DFT results

TiAgIn, (11-20) film, about 9 Å thick; DFT (PBEsol); electronic density of states near the Fermi level (within about 0.2 eV) 0.971 states/eV per atom
La4NiPd3Zn2 [Cm]; DFT (PBEsol); crystal density 8.239 g/cc; average nearest-neighbor distance 2.753 angstrom; unit cell dimension a 7.191 angstrom; b 8.526 angstrom; c-axis lattice parameter 7.170 angstrom; β (conventional cell) 102.6 deg
Sn₆Se₅ [C2/m]; AM05; calculated band gap 0.00 eV
Ga5P4Sb [I-4]; DFT-LDA (remark: doubtful: it includes the strain energy of another functional's geometry); enthalpy of formation -0.34 eV per atom
TiCrIr₆ [P6̄m2], Fe on the Ir site (Fe_{Ir}) (site 2 of 2), 1 of 18 replaced; r²SCAN+rVV10; electronic density of states near the Fermi level (within about 0.4 eV) 0.635 states/eV per atom; spin polarization near EF 13.79 %; total spin magnetic moment of the cell 5.227 Bohr magnetons; largest local magnetic moment (spin contribution) 3.027 Bohr magnetons
La₈P₄SeS₂ [C2/m]; r2SCAN meta-GGA; transverse sound velocity vt of the polycrystalline aggregate 2.747 km/s; Debye temperature derived from elastic moduli 296.4 K
PtPd4 [I4/m], (110) surface, 8.7 Å film; r2SCAN meta-GGA; E_vac − EF 4.84 eV
B1 CdO; DFT (PBEsol); electronic density of states near the Fermi level (within about 0.4 eV) 0.307 states/eV per atom
RbO₃ [P2₁/c], (0 0 1) surface, film thickness 3.7 Å; HSE06 hybrid DFT; calculated band gap 0.52 eV
CoNiCu₂ [P3m1], (112̄0) surface, film thickness 6.2 Å; HSE06 hybrid DFT; calculated band gap 0.00 eV
Pb₂FeBiO₆ [C2/m]; PBEsol+DMFT (remark: not the ground state); largest screened d-shell local moment in the paramagnetic phase 3.064 Bohr magnetons; maximum short-time (τ = 0) d-shell moment 3.304 Bohr magnetons
Sc₃In₂AlN₆ [P3̄m1], neutral In vacancy (V_{In}), 36-atom supercell; DFT-LDA (remark: doubtful); total spin magnetic moment of the cell 0.028 Bohr magnetons; largest local magnetic moment (spin contribution) 0.006 Bohr magnetons